First-principles data

With HSE12s, we obtain for the (110) surface of RhPdZnAl [P4mm] (4.3 Å film) (remark: doubtful) a WF of 4.6 eV.

With HSEsol, we obtain for a (10-10)-oriented surface of YbNiAl [P-62m] (slab thickness = 17.1 Å) a WF of 2.8 eV.

With MVS, we obtain for a (100)-oriented surface of MgNiSi [P4/nmm] (slab thickness = 5.8 Å) a WF of 4.4 eV.

Calculations on a (001)-oriented surface of Pd8GaGe2 [Immm] (slab thickness = 11.6 Å) with r2SCAN yield a WF of 4.8 eV.

Calculations on a (100)-oriented surface of platinum monoboride (PtB) [I4/mmm] (slab thickness = 7.6 Å) with LDA yield a WF of 5.3 eV.

With r2SCAN, we obtain for a (110)-oriented surface of BeCu [Pm-3m] (slab thickness = 20.7 Å) a WF of 5.1 eV.

Calculations on a (010)-oriented surface of La3Pt2NiZnSn2 [Amm2] (slab thickness = 12.9 Å) with r2SCAN yield a WF of 2.6 eV.

With r2SCAN, we obtain for the (010) surface of PdAu3In [Cmcm] (10.7 Å film) a WF of 4.9 eV.

Calculations on a (110)-oriented surface of RuRhAlSi [F-43m] (slab thickness = 10.4 Å) with PBEsol yield a WF of 5.0 eV.

Calculations on the (100) surface of USi2 [I41/amd] (5.8 Å film) with PBEsol yield a WF of 3.7 eV. As measured, USi2 (phase not stated) has a work function of 3 eV (thermionic emission).

With BEEF-vdW, we obtain for a (001)-oriented surface of PdAu3Sn6 [P2_1/c] (slab thickness = 14.4 Å) (remark: doubtful: the cells may differ in a second way, such as a distortion that only some of them made, so their differences needn't come from the stated change) a WF of 4.3 eV.

Calculations on a (11-20)-oriented surface of Co4PtNi [P6/mmm] (slab thickness = 4.0 Å) with r2SCAN yield a WF of 4.9 eV.